Relaxed structures from a DFT study of interstitial O near the interface of monoclinic HfO2(001) on amorphous SiO2

They can include metastable forms and reference structures, such as a clean host or a free molecule. Learned potentials proposed many of the starting structures, and made any amorphous part.

A periodic cell (Hf50O179Si39, charge +1, net moment 1 μB), relaxed in r2SCAN:
268
Lattice="11.4649 0 0 0.1224 11.5557 0 0 0 26.6217" pbc="T T T"
O 0.537 4.078 0.045
O 10.492 1.84 0.093
O 2.888 8.642 0.09
O 7.945 8.847 0.12
O 3.451 11.319 0.089
O 1.182 6.731 0.203
O 6.141 4.164 0.302
O 2.781 2.293 0.514
O 9.65 5.294 0.538
O 0.594 9.307 0.506
O 7.45 0.27 0.59
Hf 5.681 11.405 0.671
O 5.48 7.012 0.754
Hf 3.568 6.784 0.935
Hf 10.005 9.015 0.967
Hf 0.78 2.23 1.211
Hf 7.755 4.498 1.229
Hf 9.122 0.787 1.375
Hf 4.717 3.192 1.376
Hf 2.41 10.096 1.544
Hf 0.143 5.58 1.573
Hf 6.835 7.997 1.682
O 1.191 0.309 1.774
O 8.307 2.695 1.805
O 3.613 4.909 1.757
O 5.867 9.737 1.898
O 10.639 7.352 2.004
O 5.473 1.454 2.367
O 10.132 10.695 2.394
O 0.921 3.77 2.539
O 7.756 6.164 2.472
O 3.3 8.354 2.574
O 10.816 1.746 2.736
O 8.627 8.668 2.733
O 6.3 4.026 2.823
O 1.671 6.273 2.835
O 3.858 10.968 2.776
O 8.122 0.55 3.244
O 3.545 2.859 3.232
O 10.335 5.11 3.236
O 1.251 9.732 3.273
O 5.896 7.582 3.504
Hf 0.334 11.552 3.645
Hf 7.146 2.291 3.663
Hf 2.625 4.623 3.694
Hf 9.513 6.965 3.7
Hf 4.846 9.358 3.749
Hf 3.963 1.056 4.018
Hf 10.87 3.347 4.144
Hf 1.785 7.934 4.128
Hf 8.673 10.318 4.079
Hf 6.323 5.687 4.165
O 1.935 0.791 4.405
O 8.863 3.006 4.509
O 4.333 5.39 4.489
O 6.666 10.042 4.466
O 11.236 7.554 4.566
O 5.866 1.308 5.044
O 10.546 10.532 5.042
O 1.314 3.631 5.1
O 8.246 5.887 5.126
O 3.667 8.247 5.177
O 11.15 1.454 5.343
O 4.366 10.736 5.346
O 6.605 3.769 5.388
O 2.077 6.073 5.429
O 8.949 8.357 5.408
O 3.597 2.044 5.909
O 1.372 8.963 5.926
O 8.288 11.389 5.866
O 10.505 4.356 5.969
O 5.988 6.594 6.06
Hf 1.593 1.727 6.284
Hf 8.493 3.995 6.341
Hf 10.87 8.605 6.345
Hf 6.285 11.067 6.258
Hf 3.938 6.362 6.38
Hf 9.913 0.4 6.707
Hf 5.306 2.772 6.723
Hf 0.781 5.048 6.782
Hf 7.795 7.2 6.771
Hf 3.123 9.656 6.751
O 6.563 8.964 6.961
O 2.127 11.433 7.045
O 8.981 2.214 7.163
O 4.374 4.547 7.161
O 11.317 6.837 7.243
O 10.86 10.255 7.637
O 6.194 1.089 7.675
O 1.657 3.343 7.716
O 8.61 5.585 7.788
O 4.022 7.942 7.804
O 7.265 9.944 7.827
O 4.754 10.499 7.937
O 0.1 1.277 7.956
O 7.014 3.619 8.006
O 2.443 5.917 8.054
O 9.347 8.132 8.075
O 1.998 9.279 8.511
O 8.838 0.076 8.564
O 4.256 2.429 8.55
O 11.168 4.689 8.638
O 6.687 7.014 8.667
Hf 7.907 1.861 8.916
Hf 1.068 11.088 8.876
Hf 3.313 4.205 8.987
Hf 5.656 8.773 8.98
Hf 10.261 6.486 9.092
Hf 4.683 0.59 9.279
Hf 0.167 2.873 9.375
Hf 7.089 5.188 9.448
Hf 9.319 9.799 9.367
Hf 2.497 7.546 9.458
O 2.698 0.225 9.679
O 9.638 2.43 9.885
O 5.094 4.877 9.879
O 0.544 7.093 9.939
O 7.425 9.195 10.102
O 11.198 10.099 10.18
O 6.592 0.786 10.278
O 2.021 3.159 10.315
O 8.957 5.374 10.443
O 4.444 7.741 10.408
O 0.454 0.958 10.542
O 7.332 3.263 10.543
O 5.158 10.24 10.52
O 2.841 5.591 10.656
O 9.717 7.856 10.786
O 4.323 1.607 11.076
O 2.115 8.85 11.12
O 8.931 10.953 11.148
O 11.255 3.852 11.275
Hf 2.308 1.187 11.537
O 6.717 6.08 11.526
Hf 9.227 3.587 11.604
Hf 7.014 10.534 11.644
Hf 4.709 5.896 11.661
Hf 0.129 8.234 11.739
Hf 6.123 2.201 11.812
Hf 10.732 11.522 11.824
Hf 3.854 9.453 11.912
Hf 1.561 4.572 12.046
Hf 8.486 6.905 12.321
O 7.497 8.701 12.337
O 3.076 11.146 12.382
O 5.001 3.836 12.517
O 1.477 6.859 12.579
O 10.992 9.828 12.703
O 9.636 1.655 12.811
O 7.209 0.687 12.911
O 2.537 2.868 12.852
O 4.01 7.703 13.015
O 0.706 0.641 13.114
O 7.615 3.085 13.062
O 9.354 4.955 13.094
O 5.495 10.479 13.13
O 10.516 7.054 13.207
O 3.292 5.381 13.298
O 4.77 1.567 13.623
Si 3.985 3.07 13.57
Si 2.719 6.874 13.615
Si 8.253 1.723 13.68
O 0.484 4.748 13.674
Si 10.61 5.566 13.963
Si 5.034 0.029 14.28
O 8.049 7.026 14.283
O 1.598 9.817 14.254
Si 0.848 11.295 14.452
O 10.801 11.06 15.039
O 3.856 3.483 15.078
O 2.284 7.405 15.082
O 3.944 10.973 15.109
O 8.204 1.691 15.298
O 6.147 0.251 15.412
Si 1.581 8.801 15.538
O 8.932 9.185 15.502
O 10.394 5.362 15.55
O 1.555 0.431 15.679
Si 8.217 7.728 15.725
O 11.486 8.655 15.916
Si 10.334 9.813 15.984
Si 6.888 1.399 16.263
Si 2.9 11.119 16.321
O 5.994 2.753 16.431
O 6.758 7.882 16.376
Si 4.595 3.591 16.502
O 4.768 5.175 16.747
O 2.391 9.61 16.7
O 9.045 6.956 16.914
Si 10.249 5.889 17.075
O 3.536 2.99 17.548
O 10.215 10.352 17.484
O 3.424 0.334 17.568
O 0.158 6.598 17.554
O 4.574 7.725 17.636
O 7.197 0.8 17.728
Si 6.086 8.329 17.765
Si 4.204 6.163 17.911
O 6.324 9.915 17.855
O 2.624 6.003 18.1
O 9.988 4.745 18.232
Si 3.08 1.699 18.39
O 1.502 1.704 18.695
Si 7.026 11.085 18.729
Si 1.211 6.39 18.76
Si 10.061 10.595 19.064
O 4.989 5.668 19.234
O 6.669 7.694 19.154
O 10.736 0.384 19.447
O 8.465 10.687 19.376
O 1.361 7.74 19.615
O 3.978 1.731 19.712
Si 10.709 4.409 19.685
O 0.657 5.203 19.706
Si 0.378 1.484 19.848
O 10.758 9.383 19.889
O 5.934 11.369 19.882
O 11.012 2.855 19.96
Si 6.155 6.439 20.039
O 7.399 5.465 20.322
Si 0.739 8.935 20.482
O 1.815 10.157 20.452
Si 4.82 0.784 20.705
O 9.811 4.881 20.948
O 1.175 1.03 21.209
O 5.852 1.708 21.522
O 5.475 6.829 21.47
O 3.672 0.006 21.581
Si 8.337 5.022 21.562
Si 2.187 11.263 21.594
O 5.23 4.196 21.97
O 0.555 8.489 22.035
O 7.758 3.599 22.148
Si 6.257 3.005 22.37
Si 5.038 5.702 22.549
O 8.3 6.189 22.712
O 1.697 10.625 23.028
O 3.545 5.828 23.091
Si 0.744 9.332 23.402
O 6.065 2.491 23.906
O 5.994 5.823 23.852
Si 7.387 6.591 24.006
O 10.768 9.789 23.957
O 10.133 0.689 24.321
O 7.114 8.155 24.272
O 11.25 2.976 24.403
O 1.703 4.699 24.356
Si 3.22 5.18 24.548
O 8.273 10.41 24.502
O 3.533 1.427 24.582
O 1.343 8.402 24.586
O 10.695 5.487 24.756
Si 9.805 10.757 24.797
Si 4.808 2.433 24.895
O 4.128 3.887 24.938
Si 0.331 4.355 25.055
Si 11.096 1.605 25.193
O 8.129 6.009 25.337
Si 7.272 9.407 25.299
O 1.128 1.063 25.674
O 3.462 6.228 25.699
O 5.935 10.184 25.725
Si 9.68 6.203 25.781
Si 2.763 1.089 25.971
O 10.136 7.714 26.008
Si 1.389 8.213 26.183
O 5.213 1.828 26.369
O 9.975 10.764 26.419

A periodic cell (Hf50O179Si39), relaxed in r2SCAN:
268
Lattice="11.4649 0 0 0.1224 11.5557 0 0 0 26.6217" pbc="T T T"
O 0.528 4.077 0.043
O 10.491 1.839 0.084
O 2.876 8.634 0.098
O 7.93 8.836 0.12
O 3.442 11.309 0.074
O 1.165 6.726 0.189
O 6.131 4.157 0.284
O 2.768 2.284 0.499
O 9.649 5.294 0.538
O 0.583 9.307 0.502
O 7.44 0.257 0.594
Hf 5.666 11.4 0.684
O 5.452 6.984 0.811
Hf 3.533 6.772 0.964
Hf 9.993 9.015 0.97
Hf 0.773 2.231 1.211
Hf 7.741 4.501 1.218
Hf 9.113 0.791 1.37
Hf 4.714 3.187 1.371
Hf 2.405 10.096 1.547
Hf 0.131 5.581 1.578
O 3.585 4.882 1.732
Hf 6.827 7.986 1.694
O 1.186 0.309 1.763
O 8.304 2.701 1.781
O 5.845 9.717 1.881
O 10.632 7.356 1.995
O 5.467 1.446 2.351
O 10.13 10.696 2.384
O 0.91 3.772 2.535
O 7.755 6.16 2.463
O 3.302 8.356 2.58
O 10.811 1.748 2.728
O 8.621 8.673 2.723
O 6.29 4.019 2.805
O 1.684 6.283 2.807
O 3.861 10.97 2.754
O 8.139 0.571 3.231
O 3.542 2.858 3.226
O 10.341 5.125 3.239
O 1.25 9.735 3.271
O 5.931 7.6 3.547
Hf 0.209 0.003 3.645
Hf 7.147 2.298 3.663
Hf 2.612 4.619 3.69
Hf 9.501 6.977 3.708
Hf 4.844 9.356 3.751
Hf 3.956 1.053 4.011
Hf 10.862 3.351 4.149
Hf 1.781 7.933 4.135
Hf 8.682 10.332 4.073
Hf 6.315 5.671 4.171
O 1.929 0.794 4.393
O 4.314 5.407 4.446
O 6.667 10.103 4.407
O 8.857 3.035 4.49
O 11.228 7.569 4.561
O 5.855 1.311 5.02
O 10.551 10.547 5.039
O 1.313 3.63 5.096
O 8.237 5.935 5.119
O 3.668 8.242 5.174
O 11.148 1.465 5.333
O 4.348 10.745 5.321
O 6.606 3.752 5.364
O 2.064 6.073 5.41
O 8.94 8.399 5.389
O 8.283 11.425 5.836
O 3.594 2.029 5.904
O 1.375 8.964 5.926
O 10.497 4.369 5.957
O 5.976 6.417 6.089
Hf 6.267 11.058 6.218
Hf 1.589 1.726 6.286
Hf 8.481 4.038 6.34
Hf 3.927 6.345 6.381
Hf 10.861 8.61 6.355
Hf 9.9 0.412 6.703
Hf 5.306 2.762 6.715
O 6.163 8.793 6.674
Hf 0.778 5.047 6.784
Hf 7.722 7.31 6.765
Hf 3.122 9.645 6.754
O 2.138 11.435 7.036
O 8.986 2.242 7.15
O 4.323 4.509 7.126
O 11.33 6.838 7.227
O 7.204 9.546 7.413
O 6.202 1.069 7.644
O 10.872 10.273 7.634
O 1.652 3.331 7.713
O 8.57 5.643 7.75
O 3.955 7.919 7.804
O 4.798 10.514 7.925
O 0.094 1.279 7.95
O 7.011 3.629 7.987
O 2.427 5.893 8.048
O 9.392 8.154 8.062
O 8.784 0.046 8.503
O 1.998 9.297 8.511
O 4.284 2.434 8.551
O 11.15 4.687 8.614
O 6.694 7.069 8.653
Hf 7.909 1.867 8.904
Hf 5.672 8.814 8.949
Hf 1.079 11.103 8.876
Hf 3.316 4.203 8.984
Hf 10.249 6.498 9.082
Hf 4.705 0.593 9.285
Hf 0.158 2.881 9.372
Hf 7.106 5.215 9.417
Hf 9.354 9.811 9.379
Hf 2.498 7.547 9.454
O 2.705 0.249 9.663
O 5.101 4.919 9.843
O 9.635 2.41 9.882
O 0.533 7.089 9.93
O 7.404 9.413 9.888
O 6.593 0.833 10.248
O 11.238 10.118 10.194
O 2.02 3.174 10.305
O 8.966 5.353 10.372
O 4.454 7.753 10.388
O 0.463 0.981 10.547
O 7.323 3.298 10.525
O 5.141 10.241 10.514
O 2.842 5.605 10.645
O 9.698 7.889 10.769
O 4.317 1.613 11.073
O 2.113 8.835 11.108
O 8.963 10.967 11.143
O 11.253 3.868 11.257
Hf 2.315 1.206 11.53
O 6.728 6.149 11.521
Hf 9.211 3.627 11.584
Hf 4.724 5.922 11.633
Hf 0.115 8.24 11.725
Hf 7.073 10.433 11.66
Hf 6.134 2.185 11.789
Hf 10.751 11.537 11.833
Hf 3.853 9.469 11.895
Hf 1.553 4.591 12.037
Hf 8.421 7.041 12.425
O 3.021 11.141 12.354
O 5.014 3.856 12.477
O 7.596 8.793 12.523
O 1.47 6.868 12.577
O 11.015 9.836 12.708
O 9.644 1.655 12.804
O 2.543 2.89 12.844
O 7.21 0.671 12.891
O 7.613 3.076 13.04
O 4.013 7.711 12.997
O 9.368 4.941 13.083
O 5.448 10.503 13.102
O 0.696 0.66 13.153
O 10.497 7.077 13.218
O 3.299 5.389 13.281
Si 4.001 3.108 13.539
O 4.783 1.6 13.606
Si 2.725 6.881 13.596
Si 8.253 1.711 13.65
O 0.484 4.773 13.668
Si 10.594 5.575 13.957
Si 5.027 0.053 14.249
O 1.6 9.823 14.27
O 8.087 6.878 14.402
Si 0.827 11.289 14.469
O 10.779 11.023 15.048
O 3.887 3.516 15.055
O 2.307 7.405 15.073
O 3.915 11.055 15.089
O 8.203 1.686 15.274
O 6.137 0.247 15.396
Si 1.607 8.797 15.541
O 8.953 9.107 15.548
O 10.403 5.361 15.556
O 1.505 0.41 15.73
Si 8.237 7.652 15.79
O 11.521 8.641 15.952
Si 10.343 9.773 15.999
Si 6.891 1.391 16.236
Si 2.893 11.127 16.32
O 6 2.746 16.43
O 6.776 7.837 16.434
Si 4.607 3.59 16.485
O 2.441 9.598 16.693
O 4.784 5.168 16.768
O 9.061 6.913 17.006
Si 10.272 5.85 17.09
O 3.534 2.98 17.518
O 10.225 10.332 17.495
O 3.413 0.326 17.583
O 0.188 6.551 17.563
O 7.212 0.792 17.703
O 4.579 7.719 17.67
Si 6.091 8.325 17.794
Si 4.223 6.152 17.933
O 6.33 9.912 17.857
O 2.647 5.979 18.141
O 10.023 4.697 18.248
Si 3.082 1.704 18.382
O 1.506 1.726 18.705
Si 7.037 11.09 18.713
Si 1.226 6.367 18.78
Si 10.068 10.591 19.067
O 6.664 7.72 19.203
O 5.016 5.662 19.254
O 10.75 0.38 19.445
O 8.472 10.697 19.377
O 1.357 7.73 19.62
O 3.984 1.747 19.705
Si 10.725 4.393 19.712
O 0.671 5.19 19.741
Si 0.39 1.478 19.857
O 10.76 9.386 19.907
O 5.945 11.386 19.864
O 11.021 2.842 20.009
Si 6.164 6.447 20.066
O 7.413 5.48 20.342
Si 0.743 8.927 20.486
O 1.828 10.143 20.451
Si 4.828 0.793 20.69
O 9.818 4.877 20.966
O 1.19 1.014 21.212
O 5.857 1.714 21.516
O 5.475 6.83 21.494
O 3.687 0.001 21.564
Si 8.345 5.024 21.581
Si 2.204 11.249 21.591
O 5.224 4.196 21.972
O 0.564 8.483 22.04
O 7.756 3.601 22.158
Si 6.253 3.007 22.374
Si 5.034 5.697 22.565
O 8.305 6.187 22.734
O 1.719 10.613 23.025
O 3.542 5.832 23.104
Si 0.752 9.331 23.404
O 6.055 2.487 23.905
O 5.996 5.803 23.863
O 10.776 9.803 23.945
Si 7.38 6.586 24.022
O 10.116 0.693 24.316
O 7.094 8.147 24.279
O 11.253 2.974 24.397
O 1.692 4.714 24.358
O 8.273 10.39 24.493
O 3.524 1.422 24.573
Si 3.211 5.184 24.562
O 1.342 8.401 24.587
O 10.678 5.479 24.752
Si 9.8 10.755 24.792
Si 4.796 2.429 24.895
O 4.113 3.882 24.93
Si 0.322 4.355 25.056
Si 11.091 1.6 25.186
Si 7.262 9.405 25.304
O 8.119 6.006 25.354
O 1.119 1.043 25.65
O 3.463 6.228 25.712
O 5.929 10.19 25.717
Si 9.675 6.204 25.786
Si 2.751 1.078 25.962
O 10.125 7.718 25.995
Si 1.379 8.211 26.187
O 5.203 1.821 26.363
O 9.967 10.762 26.411

A periodic cell (Hf50O179Si39, charge -1, net moment 1 μB), relaxed in r2SCAN:
268
Lattice="11.4649 0 0 0.1224 11.5557 0 0 0 26.6217" pbc="T T T"
O 0.547 4.073 0.047
O 10.549 1.821 0.059
O 2.896 8.636 0.107
O 7.951 8.832 0.11
O 3.506 11.316 0.113
O 1.182 6.726 0.192
O 6.161 4.172 0.332
O 7.469 0.327 0.384
O 2.776 2.286 0.491
O 9.653 5.284 0.538
O 0.599 9.305 0.503
Hf 5.729 11.416 0.667
O 5.447 7.03 0.79
Hf 3.541 6.77 0.994
Hf 10.016 8.994 0.965
Hf 0.795 2.223 1.229
Hf 9.115 0.772 1.277
Hf 7.777 4.463 1.273
Hf 4.753 3.168 1.413
Hf 0.144 5.576 1.586
Hf 2.438 10.087 1.577
Hf 6.829 7.991 1.703
O 1.224 0.31 1.783
O 8.368 2.663 1.766
O 3.633 4.876 1.759
O 5.916 9.769 1.923
O 10.648 7.345 1.996
O 5.457 1.394 2.335
O 10.148 10.698 2.348
O 0.919 3.767 2.538
O 7.748 6.149 2.472
O 3.322 8.349 2.588
O 10.825 1.732 2.729
O 8.643 8.662 2.702
O 1.709 6.27 2.801
O 3.85 10.925 2.838
O 6.342 3.93 2.859
O 8.008 0.458 2.99
O 3.538 2.831 3.228
O 10.346 5.117 3.235
O 1.237 9.719 3.259
O 5.928 7.58 3.53
Hf 7.2 2.173 3.719
Hf 2.626 4.602 3.701
Hf 9.507 6.976 3.723
Hf 0.335 11.553 3.655
Hf 4.89 9.36 3.805
Hf 8.695 10.36 4.005
Hf 3.961 1.035 4.055
Hf 1.795 7.935 4.14
Hf 10.859 3.339 4.154
Hf 6.334 5.642 4.182
O 1.923 0.759 4.427
O 8.86 3.036 4.485
O 4.329 5.379 4.461
O 6.739 10.021 4.503
O 11.244 7.557 4.56
O 5.804 1.351 5.02
O 10.501 10.529 5.026
O 1.304 3.626 5.094
O 8.238 5.925 5.113
O 3.674 8.247 5.167
O 11.124 1.441 5.333
O 6.613 3.78 5.421
O 2.074 6.07 5.406
O 8.953 8.382 5.376
O 4.455 10.721 5.39
O 8.144 0.296 5.474
O 3.564 2.055 5.913
O 1.389 8.983 5.913
O 10.5 4.377 5.956
O 5.969 6.503 6.066
Hf 1.56 1.728 6.297
Hf 10.858 8.632 6.344
Hf 6.493 10.969 6.336
Hf 8.477 4.064 6.358
Hf 3.936 6.35 6.378
Hf 9.798 0.412 6.705
Hf 5.299 2.744 6.703
Hf 3.151 9.676 6.746
Hf 0.772 5.068 6.783
Hf 7.699 7.337 6.776
O 6.531 8.988 7.007
O 2.166 11.453 7.049
O 4.34 4.521 7.136
O 8.956 2.277 7.165
O 11.336 6.861 7.229
O 8.322 10.51 7.475
O 10.943 10.293 7.605
O 6.249 1.09 7.658
O 1.652 3.363 7.713
O 8.579 5.643 7.783
O 3.984 7.941 7.771
O 0.109 1.317 7.925
O 6.99 3.668 8.019
O 2.44 5.917 8.044
O 9.368 8.144 8.035
O 4.813 10.531 7.968
O 4.274 2.425 8.548
O 2.025 9.312 8.51
O 11.156 4.714 8.622
O 9.101 0.317 8.738
O 6.665 7.032 8.692
Hf 7.868 1.965 8.938
Hf 5.629 8.789 8.939
Hf 1.051 11.11 8.854
Hf 3.307 4.202 8.973
Hf 10.223 6.512 9.073
Hf 4.688 0.591 9.289
Hf 9.288 9.848 9.273
Hf 0.15 2.896 9.36
Hf 2.474 7.562 9.44
Hf 7.087 5.228 9.451
O 2.691 0.244 9.682
O 7.346 9.484 9.757
O 9.619 2.541 9.871
O 5.079 4.898 9.865
O 0.52 7.107 9.915
O 11.216 10.111 10.171
O 6.585 0.847 10.25
O 2.011 3.163 10.307
O 8.945 5.396 10.437
O 4.402 7.725 10.393
O 0.428 0.992 10.522
O 5.112 10.229 10.534
O 7.306 3.307 10.563
O 2.809 5.588 10.64
O 9.667 7.901 10.737
O 4.302 1.606 11.092
O 2.084 8.862 11.104
O 8.923 10.917 11.142
O 11.249 3.879 11.279
Hf 2.283 1.202 11.518
O 6.691 6.122 11.538
Hf 9.208 3.637 11.613
Hf 4.686 5.922 11.629
Hf 7.034 10.425 11.619
Hf 0.089 8.263 11.686
Hf 6.111 2.18 11.805
Hf 10.712 11.51 11.779
Hf 3.816 9.481 11.904
Hf 1.544 4.588 12.034
Hf 8.413 7.02 12.366
O 7.518 8.742 12.413
O 3.018 11.164 12.393
O 4.988 3.84 12.497
O 1.447 6.887 12.555
O 10.99 9.841 12.707
O 9.616 1.643 12.777
O 7.186 0.654 12.889
O 2.517 2.879 12.855
O 3.981 7.734 13.013
O 0.658 0.653 13.112
O 7.591 3.065 13.068
O 9.354 4.935 13.124
O 5.445 10.484 13.106
O 10.48 7.08 13.178
O 3.276 5.404 13.276
Si 3.977 3.081 13.544
O 4.758 1.578 13.633
Si 8.235 1.691 13.641
Si 2.692 6.893 13.582
O 0.487 4.798 13.68
Si 10.594 5.599 13.949
Si 5.012 0.024 14.251
O 1.575 9.816 14.253
O 8.084 6.919 14.369
Si 0.805 11.286 14.428
O 10.768 11.037 15.048
O 3.868 3.518 15.055
O 2.263 7.397 15.069
O 3.918 10.986 15.1
O 8.195 1.653 15.27
O 6.117 0.227 15.405
Si 1.561 8.789 15.52
O 10.415 5.409 15.555
O 8.908 9.149 15.556
O 1.51 0.417 15.673
Si 8.214 7.675 15.761
O 11.469 8.629 15.91
Si 10.319 9.786 15.985
Si 6.882 1.372 16.229
Si 2.863 11.109 16.295
O 5.99 2.729 16.426
O 6.748 7.841 16.408
Si 4.598 3.577 16.478
O 2.37 9.596 16.688
O 4.784 5.153 16.776
O 9.033 6.939 16.99
Si 10.255 5.89 17.082
O 3.524 2.966 17.511
O 10.241 10.33 17.493
O 3.382 0.308 17.562
O 0.155 6.604 17.588
O 7.206 0.78 17.702
O 4.558 7.712 17.656
Si 6.072 8.317 17.775
Si 4.202 6.145 17.922
O 6.312 9.905 17.859
O 2.622 5.973 18.108
O 10.014 4.718 18.226
Si 3.067 1.685 18.363
O 1.492 1.714 18.693
Si 7.033 11.078 18.709
Si 1.218 6.377 18.773
Si 10.07 10.577 19.063
O 6.648 7.705 19.179
O 4.975 5.668 19.26
O 8.47 10.672 19.365
O 10.736 0.372 19.458
O 1.385 7.727 19.628
O 3.975 1.723 19.683
Si 10.715 4.397 19.686
O 0.664 5.191 19.725
Si 0.378 1.475 19.849
O 10.768 9.372 19.903
O 5.951 11.38 19.872
O 11.01 2.843 19.977
Si 6.145 6.441 20.054
O 7.393 5.466 20.316
O 1.825 10.152 20.442
Si 0.755 8.924 20.485
Si 4.824 0.79 20.682
O 9.804 4.874 20.938
O 1.184 1.022 21.204
O 5.841 1.727 21.5
O 5.478 6.835 21.488
O 3.683 0.003 21.56
Si 8.332 5.023 21.555
Si 2.199 11.256 21.587
O 5.215 4.205 21.969
O 0.589 8.473 22.036
O 7.747 3.602 22.137
Si 6.243 3.014 22.368
Si 5.037 5.707 22.567
O 8.304 6.193 22.696
O 1.716 10.615 23.017
O 3.552 5.863 23.114
Si 0.763 9.323 23.404
O 6.062 2.489 23.895
O 6.014 5.804 23.852
O 10.774 9.778 23.917
Si 7.4 6.587 24.004
O 10.16 0.674 24.299
O 7.115 8.147 24.257
O 11.334 2.94 24.389
O 1.705 4.735 24.357
O 8.282 10.384 24.473
O 3.554 1.413 24.583
Si 3.223 5.2 24.571
O 1.362 8.408 24.592
O 10.681 5.437 24.75
Si 9.812 10.742 24.769
Si 4.809 2.44 24.899
O 4.129 3.892 24.9
Si 0.348 4.337 25.061
Si 11.156 1.563 25.172
O 8.143 6 25.319
Si 7.277 9.396 25.298
O 1.167 0.971 25.63
O 3.477 6.225 25.733
O 5.932 10.156 25.713
Si 9.688 6.183 25.782
Si 2.788 1.064 25.979
O 10.147 7.695 25.986
Si 1.402 8.213 26.196
O 5.219 1.852 26.367
O 9.989 10.741 26.383
